{"compound": "initially bare Si(111), with adatoms and rest atoms (2×2), after adsorbing 11.7 H per nm²", "system": "removal of one surface atom as SiH2(g), 1.53 nm² cell", "method": "r2SCAN+rVV10", "remark": "not checked against measurements; a rebuilt layer, which a real surface needn't reach; an upper bound", "removal energy (at the easiest site found, with any ligands taken from the surface) [eV]": 3.02}